DFT results

We ran one-shot HSE06 on r2SCAN+rVV10 orbitals and geometries on a free-standing (100) slab of tetragonal (P42/nmc) ZrO₂ with 8 cation layers (indexing cell 3.6 Å × 3.6 Å × 5.2 Å, O-to-NH substitution density of 1 per 37 Å² per side) (remark: not checked against measurements; it may have no barrier to the lower form; only metastable) and found that its surface energy (mean of both faces, relative to the crystal and free NH3 and H2O at 0 K) is 1.87 J/m2 and its energy relative to the bulk monoclinic (P21/c) phase and free NH3 and H2O at 0 K is 642.5 meV per cation. We ran PBEsol on r2SCAN+rVV10 geometries on a freestanding HfO₂ membrane with (111) faces and 5 cation layers, derived from the monoclinic P21/c polymorph (both in-plane lattice parameters strained by +1.5%, bare faces) (remark: not checked against measurements) and found that its surface energy (mean of both faces, relative to the equally strained crystal) is 1.46 J/m2, its energy relative to the bulk monoclinic (P21/c) phase without strain is 468.5 meV per cation, its energy of the equally strained crystal that it was cut from relative to the bulk monoclinic (P21/c) phase without strain is 13.2 meV per cation and its magnitude of the difference between its faces' vacuum levels is 0.00 eV. We ran LDA on r2SCAN+rVV10 geometries on a free-standing (110) slab of tetragonal (P42/nmc) Hf₀.₅Zr₀.₅O₂ with 6 cation layers (indices based on a 3.6 × 3.6 × 5.2 Å unit cell, layered Hf/Zr ordering, 1 adsorbed NH₃ per face, 26 Å² surface cell) (remark: not checked against measurements; it may have no barrier to the lower form; only metastable) and found that its surface energy (mean of both faces, relative to the crystal and free NH3 at 0 K) is 1.09 J/m2, its energy relative to the bulk monoclinic (P21/c) phase and free NH3 at 0 K is 381.4 meV per cation and its energy change from the bare film (per NH3 taken up, negative if favorable) is -1.802 eV.